antipolar orthorhombic (Pbca) HfO2 with Lu on 18.8% of the cation sites and compensating vacancies on 4.69% of the O sites, stress-free, one quasi-random Hf26Lu6O61 cell by r2SCAN+rVV10 → cell volume normalized per cation site 33.52 Å³
4H-SiC, Fe interstitial (Fe_i), M_tot = 0 μ_B at q = +2, M_tot = 1 μ_B at q = +1, metastable state at q = +1 by DD-r2SCAN (remark: a lower electronic state was found; such barriers missed their lab check, and real ones can be far lower) → Marcus barrier for conduction-band electron capture by the +2 charge state 1.84 eV, classical hole-capture energy barrier from the crossing of the configuration-coordinate curves, initial charge +1 0.43 eV, hole capture barrier from Marcus theory (initial charge state +1) 0.47 eV
surface reaction CH2CNH* → CH2CN* + H* on the Si-terminated IrSi(011) surface (axes b < a < c) by rev-vdW-DF2 → TS N···H distance (bond cleavage) 1.39 angstrom, ν_imag of the transition state (magnitude, slab frozen) 1444 cm^-1, net atomic Bader charges summed over the adsorbate in the transition state -0.86 e, ZPE correction to the forward barrier -0.19 eV
a-InGaZnO (In:Ga:Zn = 4:1:1), O atom (bonded to 3 In and 1 Zn; 3.50 Å from the defect) at interstitial H (charge +1; as a hydroxyl; nearest metals In at 2.6 Å, In at 2.6 Å, In at 2.7 Å, In at 3.2 Å and In at 3.5 Å) by DFT (r2SCAN) (remark: such values missed their lab check; a learned potential made the glass; the structure isn't a minimum in HSE06) → NQCC C_Q for ¹⁷O 1.45 MHz, asymmetry parameter of the nuclear quadrupole interaction 0.59
the gas-phase reaction HfCl3(NEt2) → HfCl3 + NEt2 by ωB97M(2)//PBE0-D3(BJ) (remark: not checked against measurements) → bond dissociation enthalpy at 298 K 410.4 kJ/mol
parallel-aligned InSe homobilayer with AbbA-BccB stacking order, planes listed from the bottom, A/B/C for anions, doped via symmetric top and back gates, Fermi-Dirac smearing of 300 K, atomic coordinates frozen by DFT (LDA) (remark: not checked against measurements) → fraction of carriers in layer 1 from the bottom at an electron density of 0.3×10¹³ cm⁻² 0.48, fraction of carriers in layer 2 from the bottom at an electron density of 0.3×10¹³ cm⁻² 0.52, fraction of carriers in layer 1 from the bottom at an electron density of 1×10¹³ cm⁻² 0.49, fraction of carriers in layer 2 from the bottom at an electron density of 1×10¹³ cm⁻² 0.51, fraction of carriers in layer 1 from the bottom at an electron density of 3×10¹³ cm⁻² 0.49, fraction of carriers in layer 2 from the bottom at an electron density of 3×10¹³ cm⁻² 0.51
N substituting for one Ir atom in the first layer of the Ir(100) surface, relaxed N position: off-site by r2SCAN+rVV10 on rescaled rev-vdW-DF2 geometries (remark: the same calculation in rev-vdW-DF2 missed its lab check on pure metals; the real surface reconstructs, unlike this one) → formation energy of substitutional N at the Ir site relative to NH3(g) − 3/2 H2(g) and Ir(s) 1.19 eV, energy of segregation from the corresponding site 3.8 Å deep to this site (negative if favorable) -3.75 eV
methylated amorphous SiO2 (a model of SiOCH), with 2.8 Si-CH3 and 1.4 OH per nm², reaction [C4H12NSi]* + Ru(chd)(CO)3 → [C4H12NSi]Ru(chd)(CO)2* + CO (Ru(chd)(CO)3 = tricarbonyl(1,3-cyclohexadiene)ruthenium) at a full inhibitor layer of bis(dimethylamino)dimethylsilane (bound by SiMe2(NMe2)2 + H* → SiC4H12N* + C2H7N; 0.7 per nm²), 1.45 nm² cell, gas at 10 Pa by transition-state theory on optB88-vdW//r2SCAN+rVV10 (remark: not checked against measurements; an unconfirmed saddle; one patch of a glass that a learned potential made; the slab may have a lower form; with estimated vibrations) → log10(r_net / s⁻¹) per site at 150 °C, competing reactions neglected -14.6, log10(r_net / s⁻¹) per site at 250 °C, competing reactions neglected -12.1, log10(r_net / s⁻¹) per site at 350 °C, competing reactions neglected -10.3